First-principles data

magnesium-doped Hf0.5Zr0.5O2 in the polar Pca2_1 phase, Mg on 6.25% of cation sites with compensating V_O on 3.12% of O sites, clamped to the polar phase's (111) plane at -2% biaxial strain, in its own lowest orientation, one quasi-random Hf15Zr15Mg2O62 cell
functional: r2SCAN meta-GGA
remark: not checked against measurements
shortest edge of the pseudocubic cell: 5.032 Å
middle edge of the pseudocubic cell: 5.052 Å
longest edge of the pseudocubic cell: 5.204 Å

gas-phase oxidative-addition TS for Ru(CO)3 + HF → RuHF(CO)3, singlet path
functional: ωB97X-D3(BJ)
F-H distance (breaking bond): 1.26 Å
F-H Mayer bond order (breaking bond): 0.38
Ru-F distance (forming bond): 2.13 Å
Ru-F Mayer bond order (forming bond): 0.32
Ru-H distance (forming bond): 1.65 Å
Ru-H Mayer bond order (forming bond): 0.58

clean m-HfO2(001), surface Hf atom (bonded to 6 O and H; 1.0 Å below the adsorbate-free surface's top heavy atom) beside reacted SiH3(NiPr2) (split into C6H16NSi (on Hf and O) and H (on Hf)), coverage 0.95 per nm²
functional: r2SCAN on r2SCAN+rVV10 geometries
remark: the surface is metastable, as it has a lower form; other products may be lower
Bader charge of Hf (ground state): 2.58 e
Bader charge of Hf (with the core hole, counting its charge): 2.69 e

splitting of the silicon model compound SiF3-SiH2F at the Si-Si bond by the OH⁻ anion in water, 3 further explicit waters, etchant at 1 mol/L, associative path
functional: DLPNO-CCSD(T)/CBS//B3LYP-D4 plus ωB97M-V/SMD solvation
remark: this method missed its lab check; the change with temperature is unreliable
log10 of the Eyring rate per bond in s⁻¹ (80 °C, 1 mol/L of etchant): 0.6

hydroxylated ZnO (wurtzite) (0001), 5.6 bridging OH/nm^2, reaction O-H* + SnBr4 → O-SnBr3* + HBr (first ligand exchange), 1.08 nm² cell
functional: HSE06-D3(BJ)//r2SCAN+rVV10
remark: r2SCAN+rVV10 missed its lab check on barriers; a higher saddle may lie on the way; the polar slab has an unscreened field; the saddle covers only a later part of the step; the saddle covers only part of the step; the saddle may be that of another motion
reverse barrier (from the adsorbed products): 0.03 eV

reactant complex for gas-phase abstraction from Hf(CH3O)4 by atomic bromine to give Hf(CH3O)3(HCHO) and HBr, doublet
functional: PW6B95-D3(BJ)//ωB97X-D3(BJ)
remark: not checked against measurements
enthalpy at 298 K relative to the separated reactants: -39.2 kJ/mol

the reaction cyclo[CCCHCHCHCH]* → CCHCHCHCHC* on Ir(100)
functional: optB88-vdW//rev-vdW-DF2
remark: the same calculation in rev-vdW-DF2 missed its lab check
activation barrier from the adsorbed reactant: 1.75 eV

Si(100)-(2×1):Cl with one Cl on each dimer atom, etch step (*Si)2(*SiCl)SiCl + Cl(g) → (*Si)2SiCl2 + *SiCl• (Cl• breaking the Si-Si dimer bond; biaxially strained by -2%), 1.14 nm² cell
functional: rev-vdW-DF2//r2SCAN+rVV10
remark: r2SCAN+rVV10 missed its lab check on barriers; a barrierless path may exist; semilocal DFT tends to lower or remove radicals' barriers; the saddle may be that of another motion; without the halogen atom's spin-orbit coupling
transition-state energy (relative to the separated reactants): -0.38 eV

corundum (Al2O3), Pt at the Al position (PtAl), charge -3, Pt relaxed off the site, no free-carrier scattering, 1e20 defects/cm³
functional: r2SCAN + T-matrix and Boltzmann transport
remark: this method missed its lab check on dopants that give free carriers; the defect's scattering is probably a little low
mean phonon-defect scattering rate (2 THz): 28 ns⁻¹
mean phonon-defect scattering rate (3 THz): 530 ns⁻¹
mean phonon-defect scattering rate (4 THz): 180 ns⁻¹
mean phonon-defect scattering rate (6 THz): 370 ns⁻¹
mean phonon-defect scattering rate (8 THz): 280 ns⁻¹
mean phonon-defect scattering rate (12 THz): 300 ns⁻¹

zincblende Al0.75Sc0.25N containing substitutional Be (2.08 at.%, cation basis) and O (2.08 at.%, anion basis), stress-free, one quasi-random Al35Sc12BeN47O cell
functional: GGA-PBEsol
remark: not checked against measurements
energy relative to the wurtzite phase: 93.9 meV per formula unit

periclase (MgO), Ti at the Mg position (TiMg), charge +1, 1 unpaired electron
functional: GGA-PBEsol
remark: sensitive to a small gap between the defect's levels
stretching force constant between Ti and O (the 2 nearest O): 3.7 eV/Å²
stretching force constant between Ti and O (the 3rd to 6th nearest O): 3.7 eV/Å²

In-Ga-O in the amorphous phase (In:Ga at. ratio 1:5), Ga atom (bonded to 5 O; 2.77 Å from the defect) at an O vacancy with one H 4.1 Å away (charge +1; as H on metal; the missing O was bonded to 3 Ga; the metals nearest to the vacant site are Ga at 2.2 Å, Ga at 2.6 Å, Ga at 2.9 Å, Ga at 3.1 Å and Ga at 3.1 Å)
functional: r2SCAN meta-GGA
remark: not checked against measurements; a learned potential made the glass; without the cell's charged background, about 0.2 eV higher per unit of positive charge; with the core hole its sign may differ
initial-state Ga 1s binding-energy shift (relative to its element's mean in the defect-free film): -0.04 eV
initial-state Ga 1s binding-energy shift (relative to the same atom without the defect): -0.08 eV

Mo [#229], W_Mo-N_i pair, 108-site supercell, 4.85 Å apart, sharing 1 host neighbour, N beside 6 Mo
functional: r2SCAN meta-GGA
change in the relaxation volume on pairing: 0.0 Å³
largest displacement of a host atom: 0.36 Å
Bader charge of W: -0.12 e
shortest W-Mo distance: 2.69 Å
displacement of W off the lattice site: 0.12 Å
Bader charge of N: -1.51 e

Ti2AlC [#194], vacancy-mediated migration of Na, on Al's site, paired with a vacancy of Al
functional: RPBE on r2SCAN geometries
remark: not checked against measurements; a structure wasn't relaxed in its final electronic state
solute-vacancy binding energy (positive if they attract): 0.07 eV

Ru(0001)-(2×2) with 0.25 ML of O in hcp sites, surface Ru atom (bonded to 9 Ru, and to F of the adsorbate; 1.2 Å below the adsorbate-free surface's top heavy atom; one of 2 alike) beside intact adsorbed SF4, coverage 0.99 per nm²
functional: RPBE ΔSCF on r2SCAN+rVV10 geometries
remark: its lab check passed, but had no case like this; at best metastable, as a reacted form is lower; a bond of the surface opens
core-level Ru 3d5/2 binding energy (from the Fermi level, calibrated to one measured line): 279.59 eV
core-level Ru 3d5/2 binding-energy shift (relative to the substrate's own line): -0.40 eV

Ga at the coincidence-site interface joining Mo(110) to TiN(001), one solute atom per 0.84 nm², matched at 12:10 surface cells, rotated by 26.2°, TiN strained by -1.9% and -4.1%
functional: GGA-PBEsol
remark: not checked against measurements; an idealized interface, with no sites tried inside the TiN
segregation energy from a substitutional site in bulk Mo (negative if bound) (most stable site): -0.66 eV

alpha-PdCl2(110), reaction Pd(acac)2* → Pd vacancy + Pd(acac)2(g) at a top Pd atom (originally bonded to 4 Cl), 1.55 nm² cell
functional: rev-vdW-DF2//r2SCAN+rVV10
remark: not checked against measurements; a state may be metastable
desorption energy of the etch product: 2.05 eV

(101) surface of α-cristobalite SiO2 with 4.9 Q³ silanols/nm², band of the O-H stretch of weakly hydrogen-bonded OH bonded to Hf and Si (mixed with the O-H stretch of hydrogen-bonded OH bonded to Si; one mode per cell) at the reacting site after the step O-HfCl3* + glycol → O-HfCl2(OCH2CH2OH)* + HCl (earlier: HfCl4 binds at O-H and loses Cl as HCl), 1.6 nm² cell
functional: r2SCAN+rVV10
remark: such values missed their lab check in r2SCAN+rVV10; the product may have lower forms; rough for a hydrogen-bonded group
anharmonic wavenumber (Morse estimate): 3469 cm-1

SiCl4 adsorbed on Si-terminated NbSi2(10-12) precovered with 9.1 Cl per nm², 1.53 nm² cell
functional: rev-vdW-DF2
remark: the surface itself rearranges; the layer rearranges into a lower form than its reference; the layer has a lower arrangement that the search missed; the search may have missed a lower arrangement of the layer; may include a further rebuilding of the surface
net Bader charge on the adsorbate: 0.01 e
work function change on adsorption: -0.03 eV
highest harmonic wavenumber of the adsorbate: 593 cm-1

La2O3(0001) (hexagonal, hydroxylated, 10.0 OH/nm²), Ta atom (in C8H20N2OTa; bonded to 2 N and O, and to 2 O of the surface) of the adsorbed product of the step O-Ta(NtBu)(NEt2)2* + H2O → O-Ta(NtBu)(NEt2)(OH)* + HNEt2 (earlier: Ta(NtBu)(NEt2)3 binds at O-H and loses NEt2 as HNEt2), coverage 0.83 per nm²
functional: HSE06 ΔSCF on r2SCAN+rVV10 geometries
remark: its lab check passed, but had no case like this; one of several forms of this termination; the surface is metastable, as it has a lower form; its calibration, in a metal, may not carry over; the product may have lower forms; a little less sure, as it converged slowly; less sure for a transition metal in a compound
core-level Ta 4f7/2 binding energy (from the vacuum level of the adsorbate-free surface, calibrated to one measured line): 27.98 eV

the intermediate in the aqueous cleavage of the Si-H bond of Si(SiH3)3-H (a cluster model of silicon) by F⁻, 2 further explicit waters, etchant at 1 mol/L, associative path; at this point: adduct
functional: B3LYP-D4/C-PCM
Si-H distance (bond to the leaving group): 1.580 Å
Si-F distance (new bond): 1.928 Å
angle between the new bond and the bond to the leaving group: 180 degrees

bare tetragonal SrTiO3(001), TiO2-ended, ordered monolayer of the phosphonic acid C4H11O3P (R-PO(OH)2 → RPO3H* + H*, R = butyl, H* on a surface anion), 2.2 molecules per nm², 2 per cell
functional: BEEF-vdW on rev-vdW-DF2 geometries
remark: this kind of calculation missed its lab check; such changes were mostly too negative
change in work function on coating (the step in the vacuum level, with no band bending): -0.62 eV

h-BN [P63/mmc], C on N's site next to Si on B's site, at the measured lattice, charge +1, spin 1/2, about Cs symmetry, nucleus: B with 2 N at 1.43 to 1.44 Å and 1 C at 1.51 Å, 1.51 Å from the atom with the most spin, mean of 2 alike
functional: HSE06 hybrid DFT
remark: in a test radical the isotropic part was over 25% off the all-electron value
principal ¹¹B hyperfine value (smallest in size): -15.6 MHz
principal ¹¹B hyperfine value (middle in size): -21.3 MHz
principal ¹¹B hyperfine value (largest in size): -23.8 MHz
core-polarization part of the isotropic ¹¹B hyperfine coupling: 0.06 MHz

aqueous oxidation of the Ge-Si bond in Ge(OH)3-SiH3, a cluster model of SiGe, by peracetic acid with HF, 3 further explicit waters, etchant at 1 mol/L, its parts already together, multistep oxidation
functional: ωB97M-V/SMD//B3LYP-D4
remark: this method missed its lab check; ωB97M-V's barriers for Ge and SiGe are far above those from measured etch rates
gas-phase electronic part of the Gibbs energy barrier at 25 °C: 17.3 kJ/mol
continuum solvation part of the Gibbs energy barrier at 25 °C: 64.8 kJ/mol
zero-point part of the Gibbs energy barrier at 25 °C: -9.0 kJ/mol
thermal enthalpy part of the Gibbs energy barrier at 25 °C: -1.4 kJ/mol
entropic (-TΔS) part of the Gibbs energy barrier at 25 °C: 3.7 kJ/mol